First-principles data

HfLaPd2 (space group P4/mmm) was studied in r2SCAN, where its colour CIELAB (L*) equals 74, its colour CIELAB (a*) equals 2, its colour CIELAB (b*) equals 6 and its colour CIELAB (C*) equals 6.

SrSbAs (space group Cm) was studied in r2SCAN+rVV10, where its colour CIELAB (L*) equals 70, its colour CIELAB (a*) equals 0.00, its colour CIELAB (b*) equals -6 and its colour CIELAB (C*) equals 6.

InMgScY (space group F-43m) was studied in r2SCAN, where its colour CIELAB (L*) equals 78, its colour CIELAB (a*) equals 0.00, its colour CIELAB (b*) equals 3 and its colour CIELAB (C*) equals 3.

BiCoInLa2 (space group P4/mmm) was studied in r2SCAN+rVV10, where its colour CIELAB (L*) equals 77, its colour CIELAB (a*) equals 1, its colour CIELAB (b*) equals 0.00 and its colour CIELAB (C*) equals 1.

Within r2SCAN, FeCoPd4 (space group P4/mmm) is found to have a colour CIELAB (L*) of 85, a colour CIELAB (a*) of -1, a colour CIELAB (b*) of 4 and a colour CIELAB (C*) of 4.

Sr2Cu3GaAl4 (space group P-4m2) was studied in r2SCAN, where its colour CIELAB (L*) equals 84, its colour CIELAB (a*) equals -4, its colour CIELAB (b*) equals 13 and its colour CIELAB (C*) equals 13.

PdSr2Zn6 (space group P-3m1) was studied in r2SCAN, where its colour CIELAB (L*) equals 89, its colour CIELAB (a*) equals -2, its colour CIELAB (b*) equals 6 and its colour CIELAB (C*) equals 7.

Ga2MgZr2 (space group P4/mbm) was studied in r2SCAN, where its colour CIELAB (L*) equals 78, its colour CIELAB (a*) equals 4, its colour CIELAB (b*) equals 5 and its colour CIELAB (C*) equals 6.